Formula, Symmetry, Theory, Result
Ge3Pd4Y2Zn, P-4m2, r²SCAN, number of 4s electrons per germanium atom in filled states 1.4; occupied Ge 4s band center relative to the Fermi level -9.17 eV; number of 4p electrons per germanium atom in filled states 3.1; occupied Ge 4p band center relative to the Fermi level -3.30 eV
Ba3Ga3Pd, Cmcm, r²SCAN, number of 5p electrons per barium atom in filled states 5.9; occupied Ba 5p band center relative to the Fermi level -14.09 eV; number of 4d electrons per palladium atom in filled states 9.4; occupied Pd 4d band center relative to the Fermi level -2.99 eV; number of 4s electrons per gallium atom in filled states 1.4; occupied Ga 4s band center relative to the Fermi level -6.04 eV
Rb2Se3Ti, P-1, r2SCAN+rVV10, number of 4p electrons per rubidium atom in filled states 6.0; normalized first moment of the occupied Rb 4p projected density of states about the VBM -10.15 eV; number of 3d electrons per titanium atom in filled states 2.7; normalized first moment of the occupied Ti 3d projected density of states about the VBM -1.63 eV; number of 4p electrons per selenium atom in filled states 4.9; normalized first moment of the occupied Se 4p projected density of states about the VBM -1.35 eV
Cs4Au2HBr, P2/m, r2SCAN+rVV10, number of 4p electrons per bromine atom in filled states 5.8; normalized first moment of the occupied Br 4p projected density of states about the VBM -2.45 eV